First-principles data

RPBE//r2SCAN+rVV10 run on amorphous HfO2 with F (rearranged, 2.5 O replaced per nm², 2 F added per O removed), reaction O(surface) + 2 HF(g) → 2 F(surface) + H2O(g), 1.20 nm^2 surface supercell (remark: not checked against measurements; a rebuilt layer, which a real surface needn't reach; one patch of a glass that a learned potential made; the slab may be too thin) finished: mean reaction energy between zero coverage and this coverage = -1.30 eV, average ΔE of reaction over the coverage range from 1.7 per nm² to the present coverage = -2.16 eV
rev-vdW-DF2//r2SCAN+rVV10 run on H-covered Al(110) at a coverage of 1.1 H atoms/nm², starting from the clean surface, reaction 1/2 H2(g) → H(surface), 0.90 nm^2 surface supercell (remark: r2SCAN+rVV10 missed its lab check) finished: mean reaction energy between zero coverage and this coverage = 0.07 eV